LAK on r2SCAN geometries run on amorphous gallium zinc oxide with an atomic Ga:Zn ratio of 5:1, Ga atom (neighbours O at 1.87, 1.91, 2.01 and 2.17 Å; nearest metal Ga at 2.73 Å; 1.85 Å from the defect) with the most spin in its sphere at an O vacancy holding one H (charge 0; as H on metal; the missing O was bonded to 3 Ga and 1 Zn; nearest metals Ga at 1.6 Å, Ga at 1.9 Å, Ga at 2.3 Å, Zn at 2.7 Å and Ga at 3.4 Å) (remark: not checked against measurements; a learned potential made the glass; the isotropic part lacks core polarization; this form is never the stable one in HSE06) finished: isotropic hyperfine coupling a_iso of gallium-69 = 2197 MHz, principal ⁶⁹Ga hyperfine coupling constant of smallest magnitude = 2126 MHz, intermediate-magnitude principal value of the ⁶⁹Ga hyperfine tensor = 2129 MHz, ⁶⁹Ga hyperfine principal value (largest in magnitude) = 2337 MHz
HSE06 on r2SCAN geometries run on amorphous Ga2O3, Ga atom (neighbours O at 1.80, 1.84 and 1.90 Å; nearest metal Ga at 2.61 Å; 3.78 Å from the defect) at an O vacancy holding one H (charge 0; as H on metal; the missing O was bonded to 3 Ga; nearest metals Ga at 1.7 Å, Ga at 1.8 Å, Ga at 2.4 Å, Ga at 3.0 Å and Ga at 3.2 Å) (remark: not checked against measurements; a learned potential made the glass; this method's Ga and In couplings were 30 to 70% too small in two measured radicals; the isotropic part lacks core polarization; this form is never the stable one in HSE06) finished: isotropic hyperfine coupling a_iso of gallium-69 = 1184 MHz, principal ⁶⁹Ga hyperfine coupling constant of smallest magnitude = 1118 MHz, intermediate-magnitude principal value of the ⁶⁹Ga hyperfine tensor = 1124 MHz, ⁶⁹Ga hyperfine principal value (largest in magnitude) = 1309 MHz
LAK on r2SCAN geometries run on a-InGaZnO (In:Ga:Zn = 1:2:1), Ga atom (neighbours O at 1.82, 1.87, 1.89 and 1.89 Å; nearest metal Zn at 2.79 Å; 3.69 Å from the defect) at interstitial H (charge 0; as H on metal; nearest metals Zn at 1.6 Å, Ga at 2.6 Å, Zn at 3.2 Å, Ga at 3.4 Å and In at 3.4 Å) (remark: a learned potential made the glass; the structure isn't a minimum in HSE06; the isotropic part lacks core polarization; this form is never the stable one in HSE06) finished: isotropic hyperfine coupling a_iso of gallium-69 = -50.5 MHz, principal ⁶⁹Ga hyperfine coupling constant of smallest magnitude = -47.8 MHz, intermediate-magnitude principal value of the ⁶⁹Ga hyperfine tensor = -51.0 MHz, ⁶⁹Ga hyperfine principal value (largest in magnitude) = -52.5 MHz
r2SCAN run on amorphous indium gallium oxide with an atomic In:Ga ratio of 1:2, Ga atom (neighbours O at 1.84, 1.87, 1.88 and 1.89 Å; nearest metal In at 2.95 Å; 4.27 Å from the defect) at an O vacancy (charge +1; the missing O was bonded to 1 In and 2 Ga; nearest metals Ga at 1.5 Å, Ga at 1.9 Å, In at 2.4 Å, Ga at 3.5 Å and Ga at 3.5 Å) (remark: not checked against measurements; a learned potential made the glass; this method's Ga and In couplings were 30 to 70% too small in two measured radicals; the isotropic part lacks core polarization; this form is never the stable one in HSE06) finished: isotropic hyperfine coupling a_iso of gallium-69 = 130 MHz, principal ⁶⁹Ga hyperfine coupling constant of smallest magnitude = 125 MHz, intermediate-magnitude principal value of the ⁶⁹Ga hyperfine tensor = 125 MHz, ⁶⁹Ga hyperfine principal value (largest in magnitude) = 140 MHz
r2SCAN run on a-InGaZnO (In:Ga:Zn = 1:3:6), Ga atom (neighbours O at 1.85, 1.86, 1.87 and 1.91 Å; nearest metal Zn at 2.83 Å; 4.55 Å from the defect) at an O vacancy (charge +1; the missing O was bonded to 1 In, 1 Ga and 2 Zn; nearest metals Zn at 1.8 Å, Zn at 1.9 Å, Ga at 2.3 Å, In at 2.5 Å and Zn at 2.8 Å) (remark: not checked against measurements; a learned potential made the glass; this method's Ga and In couplings were 30 to 70% too small in two measured radicals; the isotropic part lacks core polarization; this form is never the stable one in HSE06) finished: isotropic hyperfine coupling a_iso of gallium-69 = 48.0 MHz, principal ⁶⁹Ga hyperfine coupling constant of smallest magnitude = 46.2 MHz, intermediate-magnitude principal value of the ⁶⁹Ga hyperfine tensor = 46.5 MHz, ⁶⁹Ga hyperfine principal value (largest in magnitude) = 51.2 MHz
LAK on r2SCAN geometries run on a-InGaZnO (In:Ga:Zn = 1:3:2), Ga atom (neighbours O at 1.82, 1.85, 1.86 and 1.92 Å; nearest metal In at 3.01 Å; 4.53 Å from the defect) at an O vacancy (charge +1; the missing O was bonded to 2 In, 1 Ga and 1 Zn; nearest metals In at 2.0 Å, In at 2.0 Å, Ga at 2.2 Å, Zn at 2.5 Å and Zn at 3.6 Å) (remark: not checked against measurements; a learned potential made the glass; the isotropic part lacks core polarization; this form is never the stable one in HSE06) finished: isotropic hyperfine coupling a_iso of gallium-69 = 147 MHz, principal ⁶⁹Ga hyperfine coupling constant of smallest magnitude = 140 MHz, intermediate-magnitude principal value of the ⁶⁹Ga hyperfine tensor = 141 MHz, ⁶⁹Ga hyperfine principal value (largest in magnitude) = 160 MHz
HSE06 on r2SCAN geometries run on amorphous gallium zinc oxide with an atomic Ga:Zn ratio of 1:5, Ga atom (neighbours O at 1.80, 1.84, 1.87 and 1.90 Å; nearest metal Zn at 2.69 Å; 2.67 Å from the defect) at an O vacancy holding two H (charge +1; as two H on metals; the missing O was bonded to 2 Ga and 1 Zn; nearest metals Ga at 1.7 Å, Zn at 1.8 Å, Ga at 2.9 Å, Zn at 3.5 Å and Zn at 3.5 Å) (remark: a learned potential made the glass; this method's Ga and In couplings were 30 to 70% too small in two measured radicals; the isotropic part lacks core polarization; this form is never the stable one in HSE06) finished: isotropic hyperfine coupling a_iso of gallium-69 = -34.4 MHz, principal ⁶⁹Ga hyperfine coupling constant of smallest magnitude = -34.0 MHz, intermediate-magnitude principal value of the ⁶⁹Ga hyperfine tensor = -34.3 MHz, ⁶⁹Ga hyperfine principal value (largest in magnitude) = -34.8 MHz
r2SCAN run on amorphous InGaZnO4 cooled from the melt at 270 K/ps, Ga atom (neighbours O at 1.84, 1.85, 1.86 and 1.93 Å; nearest metal Zn at 2.92 Å; 4.05 Å from the defect) at an O vacancy (charge +1; the missing O was bonded to 1 In and 2 Ga; nearest metals Ga at 1.5 Å, Ga at 1.7 Å, In at 2.4 Å, In at 3.4 Å and In at 3.7 Å) (remark: not checked against measurements; a learned potential made the glass; this method's Ga and In couplings were 30 to 70% too small in two measured radicals; the isotropic part lacks core polarization; this form is never the stable one in HSE06) finished: isotropic hyperfine coupling a_iso of gallium-69 = 104 MHz, principal ⁶⁹Ga hyperfine coupling constant of smallest magnitude = 98.0 MHz, intermediate-magnitude principal value of the ⁶⁹Ga hyperfine tensor = 99.0 MHz, ⁶⁹Ga hyperfine principal value (largest in magnitude) = 113 MHz
HSE06 on r2SCAN geometries run on amorphous indium gallium oxide with an atomic In:Ga ratio of 1:5, Ga atom (neighbours O at 1.81, 1.88, 1.90 and 1.91 Å; H at 2.17 Å; nearest metal Ga at 2.90 Å; 2.17 Å from the defect) at interstitial H (charge 0; as H on metal; nearest metals Ga at 2.1 Å, Ga at 2.2 Å, Ga at 2.9 Å, Ga at 2.9 Å and In at 3.1 Å) (remark: a learned potential made the glass; the structure isn't a minimum in HSE06; this method's Ga and In couplings were 30 to 70% too small in two measured radicals; the isotropic part lacks core polarization; this form is never the stable one in HSE06) finished: isotropic hyperfine coupling a_iso of gallium-69 = -87.3 MHz, principal ⁶⁹Ga hyperfine coupling constant of smallest magnitude = -79.0 MHz, intermediate-magnitude principal value of the ⁶⁹Ga hyperfine tensor = -90.6 MHz, ⁶⁹Ga hyperfine principal value (largest in magnitude) = -92.5 MHz
r2SCAN run on a-InGaZnO (In:Ga:Zn = 2:3:1), Ga atom (neighbours O at 1.84, 1.86 and 1.92 Å; nearest metal In at 2.90 Å; 1.9 Å from the defect) with the most spin in its sphere at an O vacancy holding one H (charge 0; as H on metal; the missing O was bonded to 1 In and 2 Ga; nearest metals In at 1.8 Å, Ga at 1.9 Å, Ga at 2.4 Å, Zn at 2.8 Å and In at 3.0 Å) (remark: not checked against measurements; a learned potential made the glass; this method's Ga and In couplings were 30 to 70% too small in two measured radicals; the isotropic part lacks core polarization; this form is never the stable one in HSE06) finished: isotropic hyperfine coupling a_iso of gallium-69 = 1605 MHz, principal ⁶⁹Ga hyperfine coupling constant of smallest magnitude = 1549 MHz, intermediate-magnitude principal value of the ⁶⁹Ga hyperfine tensor = 1553 MHz, ⁶⁹Ga hyperfine principal value (largest in magnitude) = 1712 MHz
r2SCAN run on amorphous In-Ga-Zn oxide (In:Ga:Zn = 10:1:1), Ga atom (neighbours O at 1.81, 1.85, 1.85 and 1.92 Å; nearest metal Zn at 2.75 Å; 3.08 Å from the defect) at interstitial H (charge 0; as H on metal; nearest metals Zn at 1.8 Å, In at 2.4 Å, Ga at 2.7 Å, In at 3.0 Å and Ga at 3.1 Å) (remark: a learned potential made the glass; this method's Ga and In couplings were 30 to 70% too small in two measured radicals; the isotropic part lacks core polarization; this form is never the stable one in HSE06) finished: isotropic hyperfine coupling a_iso of gallium-69 = -34.5 MHz, principal ⁶⁹Ga hyperfine coupling constant of smallest magnitude = -33.0 MHz, intermediate-magnitude principal value of the ⁶⁹Ga hyperfine tensor = -34.9 MHz, ⁶⁹Ga hyperfine principal value (largest in magnitude) = -35.5 MHz
HSE06 on r2SCAN geometries run on a-InGaZnO (In:Ga:Zn = 5:1:6), Ga atom (neighbours O at 1.80, 1.82 and 1.86 Å; nearest metal Zn at 3.03 Å; 1.72 Å from the defect) with the most spin in its sphere at an O vacancy (charge +1; the missing O was bonded to 1 In, 1 Ga and 2 Zn; nearest metals Ga at 1.7 Å, Zn at 1.8 Å, Zn at 2.0 Å, In at 2.6 Å and Zn at 3.3 Å) (remark: not checked against measurements; a learned potential made the glass; this method's Ga and In couplings were 30 to 70% too small in two measured radicals; the isotropic part lacks core polarization; this form is never the stable one in HSE06) finished: isotropic hyperfine coupling a_iso of gallium-69 = 599 MHz, principal ⁶⁹Ga hyperfine coupling constant of smallest magnitude = 550 MHz, intermediate-magnitude principal value of the ⁶⁹Ga hyperfine tensor = 551 MHz, ⁶⁹Ga hyperfine principal value (largest in magnitude) = 695 MHz
LAK on r2SCAN geometries run on a-InGaZnO (In:Ga:Zn = 2:1:3), metal with the most spin at an O vacancy (charge +1) (remark: not checked against measurements; a learned potential made the glass; the isotropic part lacks core polarization; such forms are almost never the stable ones; some sites may ionize in a larger cell) finished: isotropic ⁶⁹Ga hyperfine coupling (mean over 6 sites where that is Ga) = 1347 MHz, isotropic ⁶⁹Ga hyperfine coupling (lowest of 6 sites where that is Ga) = 850 MHz, isotropic ⁶⁹Ga hyperfine coupling (highest of 6 sites where that is Ga) = 2086 MHz, scatter (1σ) of the isotropic ⁶⁹Ga hyperfine coupling (over 6 sites where that is Ga) = 477 MHz
r2SCAN run on a-InGaZnO (In:Ga:Zn = 1:1:4), Ga atom (neighbours O at 1.81, 1.83 and 1.85 Å; nearest metal Zn at 2.80 Å; 1.88 Å from the defect) with the most spin in its sphere at an O vacancy (charge +1; the missing O was bonded to 1 Ga and 2 Zn; nearest metals Zn at 1.8 Å, Ga at 1.9 Å, Zn at 2.3 Å, Zn at 3.5 Å and Zn at 3.6 Å) (remark: not checked against measurements; a learned potential made the glass; this method's Ga and In couplings were 30 to 70% too small in two measured radicals; the isotropic part lacks core polarization; this form is never the stable one in HSE06) finished: isotropic hyperfine coupling a_iso of gallium-69 = 949 MHz, principal ⁶⁹Ga hyperfine coupling constant of smallest magnitude = 890 MHz, intermediate-magnitude principal value of the ⁶⁹Ga hyperfine tensor = 894 MHz, ⁶⁹Ga hyperfine principal value (largest in magnitude) = 1062 MHz
HSE06 on r2SCAN geometries run on amorphous gallium zinc oxide with an atomic Ga:Zn ratio of 1:1, Ga atom (neighbours O at 1.83, 1.91 and 2.01 Å; nearest metal Ga at 2.72 Å; 1.63 Å from the defect) with the most spin in its sphere at an O vacancy (charge +1; the missing O was bonded to 2 Ga and 1 Zn; nearest metals Ga at 1.6 Å, Ga at 1.8 Å, Zn at 2.5 Å, Ga at 3.0 Å and Zn at 3.3 Å) (remark: not checked against measurements; a learned potential made the glass; this method's Ga and In couplings were 30 to 70% too small in two measured radicals; the isotropic part lacks core polarization; this form is never the stable one in HSE06) finished: isotropic hyperfine coupling a_iso of gallium-69 = 2191 MHz, principal ⁶⁹Ga hyperfine coupling constant of smallest magnitude = 2127 MHz, intermediate-magnitude principal value of the ⁶⁹Ga hyperfine tensor = 2129 MHz, ⁶⁹Ga hyperfine principal value (largest in magnitude) = 2317 MHz
HSE06 on r2SCAN geometries run on amorphous gallium zinc oxide with an atomic Ga:Zn ratio of 1:2, Ga atom (neighbours O at 1.84, 1.85 and 1.89 Å; nearest metal Zn at 2.61 Å; 1.78 Å from the defect) with the most spin in its sphere at an O vacancy (charge +1; the missing O was bonded to 1 Ga and 2 Zn; nearest metals Zn at 1.6 Å, Ga at 1.8 Å, Zn at 2.4 Å, Ga at 3.2 Å and Zn at 3.4 Å) (remark: not checked against measurements; a learned potential made the glass; this method's Ga and In couplings were 30 to 70% too small in two measured radicals; the isotropic part lacks core polarization; this form is never the stable one in HSE06) finished: isotropic hyperfine coupling a_iso of gallium-69 = 1410 MHz, principal ⁶⁹Ga hyperfine coupling constant of smallest magnitude = 1341 MHz, intermediate-magnitude principal value of the ⁶⁹Ga hyperfine tensor = 1346 MHz, ⁶⁹Ga hyperfine principal value (largest in magnitude) = 1543 MHz
HSE06 on r2SCAN geometries run on a-InGaZnO (In:Ga:Zn = 1:4:1), Ga atom (neighbours O at 1.82, 1.83 and 1.91 Å; nearest metal Ga at 3.07 Å; 1.82 Å from the defect) with the most spin in its sphere at an O vacancy (charge +1; the missing O was bonded to 1 Ga and 2 Zn; nearest metals Ga at 1.8 Å, Zn at 2.0 Å, Zn at 2.3 Å, Ga at 3.2 Å and Ga at 3.5 Å) (remark: not checked against measurements; a learned potential made the glass; this method's Ga and In couplings were 30 to 70% too small in two measured radicals; the isotropic part lacks core polarization; this form is never the stable one in HSE06) finished: isotropic hyperfine coupling a_iso of gallium-69 = 1936 MHz, principal ⁶⁹Ga hyperfine coupling constant of smallest magnitude = 1870 MHz, intermediate-magnitude principal value of the ⁶⁹Ga hyperfine tensor = 1871 MHz, ⁶⁹Ga hyperfine principal value (largest in magnitude) = 2067 MHz
LAK on r2SCAN geometries run on a-InGaZnO (In:Ga:Zn = 1:1:2), Ga atom (neighbours O at 1.84, 1.85 and 1.93 Å; nearest metal Ga at 2.99 Å; 1.6 Å from the defect) with the most spin in its sphere at an O vacancy (charge +1; the missing O was bonded to 1 In, 1 Ga and 1 Zn; nearest metals Ga at 1.6 Å, In at 2.0 Å, Zn at 2.4 Å, Zn at 3.2 Å and Zn at 3.3 Å) (remark: not checked against measurements; a learned potential made the glass; the isotropic part lacks core polarization; this form is never the stable one in HSE06) finished: isotropic hyperfine coupling a_iso of gallium-69 = 1923 MHz, principal ⁶⁹Ga hyperfine coupling constant of smallest magnitude = 1851 MHz, intermediate-magnitude principal value of the ⁶⁹Ga hyperfine tensor = 1855 MHz, ⁶⁹Ga hyperfine principal value (largest in magnitude) = 2062 MHz
r2SCAN run on a-InGaZnO (In:Ga:Zn = 2:1:2), Ga atom (neighbours O at 1.82, 1.86, 1.94 and 2.20 Å; nearest metal Zn at 2.92 Å; 1.7 Å from the defect) at an O vacancy (charge +1; the missing O was bonded to 1 In and 2 Ga; nearest metals Ga at 1.7 Å, Ga at 1.9 Å, In at 2.6 Å, Ga at 3.1 Å and Zn at 3.4 Å) (remark: not checked against measurements; a learned potential made the glass; this method's Ga and In couplings were 30 to 70% too small in two measured radicals; the isotropic part lacks core polarization; this form is never the stable one in HSE06) finished: isotropic hyperfine coupling a_iso of gallium-69 = 821 MHz, principal ⁶⁹Ga hyperfine coupling constant of smallest magnitude = 779 MHz, intermediate-magnitude principal value of the ⁶⁹Ga hyperfine tensor = 779 MHz, ⁶⁹Ga hyperfine principal value (largest in magnitude) = 906 MHz
LAK on r2SCAN geometries run on a-InGaZnO (In:Ga:Zn = 5:1:3), Ga atom (neighbours O at 1.79, 1.84 and 1.84 Å; nearest metal In at 3.01 Å; 2.13 Å from the defect) with the most spin in its sphere at an O vacancy (charge +1; the missing O was bonded to 2 In, 1 Ga and 1 Zn; nearest metals Ga at 2.1 Å, In at 2.2 Å, In at 2.5 Å, Zn at 2.5 Å and In at 3.5 Å) (remark: not checked against measurements; a learned potential made the glass; the structure isn't a minimum in HSE06; it may ionize in a larger cell; the isotropic part lacks core polarization; this form is never the stable one in HSE06) finished: isotropic hyperfine coupling a_iso of gallium-69 = 585 MHz, principal ⁶⁹Ga hyperfine coupling constant of smallest magnitude = 547 MHz, intermediate-magnitude principal value of the ⁶⁹Ga hyperfine tensor = 550 MHz, ⁶⁹Ga hyperfine principal value (largest in magnitude) = 659 MHz
HSE06 on r2SCAN geometries run on amorphous indium gallium oxide with an atomic In:Ga ratio of 1:1, Ga atom (neighbours O at 1.87, 1.88, 1.97 and 2.16 Å; nearest metal Ga at 2.64 Å; 1.68 Å from the defect) with the most spin in its sphere at an O vacancy (charge +1; the missing O was bonded to 1 In and 2 Ga; nearest metals Ga at 1.7 Å, Ga at 2.0 Å, In at 2.3 Å, In at 3.5 Å and In at 3.5 Å) (remark: not checked against measurements; a learned potential made the glass; this method's Ga and In couplings were 30 to 70% too small in two measured radicals; the isotropic part lacks core polarization; this form is never the stable one in HSE06) finished: isotropic hyperfine coupling a_iso of gallium-69 = 1488 MHz, principal ⁶⁹Ga hyperfine coupling constant of smallest magnitude = 1436 MHz, intermediate-magnitude principal value of the ⁶⁹Ga hyperfine tensor = 1437 MHz, ⁶⁹Ga hyperfine principal value (largest in magnitude) = 1592 MHz
HSE06 on r2SCAN geometries run on amorphous gallium zinc oxide with an atomic Ga:Zn ratio of 2:1, Ga atom (neighbours O at 1.83, 1.86 and 1.88 Å; nearest metal Ga at 3.12 Å; 1.86 Å from the defect) with the most spin in its sphere at an O vacancy (charge +1; the missing O was bonded to 3 Ga; nearest metals Ga at 1.9 Å, Ga at 2.1 Å, Ga at 2.4 Å, Ga at 2.8 Å and Zn at 3.1 Å) (remark: not checked against measurements; a learned potential made the glass; this method's Ga and In couplings were 30 to 70% too small in two measured radicals; the isotropic part lacks core polarization; this form is never the stable one in HSE06) finished: isotropic hyperfine coupling a_iso of gallium-69 = 1864 MHz, principal ⁶⁹Ga hyperfine coupling constant of smallest magnitude = 1799 MHz, intermediate-magnitude principal value of the ⁶⁹Ga hyperfine tensor = 1799 MHz, ⁶⁹Ga hyperfine principal value (largest in magnitude) = 1993 MHz
LAK on r2SCAN geometries run on a-InGaZnO (In:Ga:Zn = 3:2:1), Ga atom (neighbours O at 1.82, 1.87, 1.88 and 1.90 Å; nearest metal Zn at 2.99 Å; 2.31 Å from the defect) at an O vacancy (charge +1; the missing O was bonded to 2 In and 2 Ga; nearest metals In at 2.1 Å, Ga at 2.3 Å, In at 2.3 Å, Ga at 2.4 Å and In at 3.0 Å) (remark: not checked against measurements; a learned potential made the glass; it may ionize in a larger cell; the isotropic part lacks core polarization; this form is never the stable one in HSE06) finished: isotropic hyperfine coupling a_iso of gallium-69 = 84.0 MHz, principal ⁶⁹Ga hyperfine coupling constant of smallest magnitude = 80.0 MHz, intermediate-magnitude principal value of the ⁶⁹Ga hyperfine tensor = 81.0 MHz, ⁶⁹Ga hyperfine principal value (largest in magnitude) = 92.0 MHz